First-principles data

- AlAsIn2P2 (I-4m2): r²SCAN E_f -0.47 eV per atom
- Sc4As3S (Cmmm): WC DOS near EF (about ±0.2 eV) 0.245 states/eV per atom
- Gd3In3Pd5Rh (Imm2): PET-OMat-S (machine-learned potential) K0 98 GPa
- NbVO5 (P4/nmm): r²SCAN atomic volume 13.4 Å^3/atom